First-principles data

Ba$_2$ZnTe$_2$F$_2$ [#115]
functional: SevenNet-0 (machine-learned potential)
elastic stiffness constant C$_{44}$: 20.03 GPa
Poisson's ratio (Hill): 0.324
polycrystalline longitudinal elastic wave velocity v$_l$: 3.184 km/s
shear sound speed (polycrystalline): 1.625 km/s
elastic-constant Debye temperature T$_D$: 179.5 K

Al7PAs5Sb [R3m]
functional: DFT-r2SCAN
remark: doubtful: two programs disagree under PBEsol
unit-cell parameter c: 69.44 Å

ZrRuS (zirconium ruthenium sulfide) [#216]
functional: DFT-HSE06
calculated minimum vertical band gap: 0.795 eV

Pt-Pd-Sn compound PtPdSn$_4$ [#123]
functional: DFT-HSE06
electronic DOS in a window of about ±0.2 eV centered on the Fermi energy: 0.303 states/eV per atom

Cs$_2$TaSI$_5$ [#107]
functional: DFT-PBEsol
remark: doubtful
ε$_∞$ (isotropic average): 5.019
n$_∞$ (orientational average): 2.240

Sr2AuN [R3m]
functional: PET-MAD-S 1.6 (machine-learned potential)
wavenumber of the lowest-lying optical phonon at the Brillouin zone centre (negative if imaginary): 66.92 cm⁻¹

Mg$_4$SSe$_3$ [#221], at 6 GPa
functional: DFT-r2SCAN
remark: without LO-TO splitting
highest optical phonon frequency at Γ: 283 cm⁻¹

NiAs-type BaO [P63/mmc]
functional: AM05
wavenumber of the lowest-lying optical phonon at the Brillouin zone centre (negative if imaginary): 83.09 cm⁻¹